Task: estimate the DFT (r2SCAN) result for Cu2S4SiSr [I-42m].
Answer: C11 111 GPa, C12 72.1 GPa, C13 55.5 GPa, C33 58.5 GPa, C44 30.0 GPa and C66 35.6 GPa

Q: What does r2SCAN+rVV10 give for C14H14O2 [P-1]?
A: The G is 3.9 GPa, the Young's modulus E is 10.5 GPa, the Poisson ratio is 0.35, the ρ is 1.40 g cm⁻³, the bulk modulus of elasticity is 11.7 GPa and the A_U is 7.8.

Task: estimate the DFT (r2SCAN) result for CoGeMnRh [F-43m].
Answer: Mn 3d partial density of states at the Fermi level per eV per Mn atom 0.22, Co 3d partial density of states at the Fermi level per eV per Co atom 0.21, Rh 4d partial density of states at the Fermi level per eV per Rh atom 0.30, Ge 4s partial density of states at the Fermi level per eV per Ge atom 0.023 and Ge 4p partial density of states at the Fermi level per eV per Ge atom 0.19

Q: What does r2SCAN+rVV10 give for K2Se4TiU [P2/m]?
A: The magnetisation μ_0M is 0.22 T.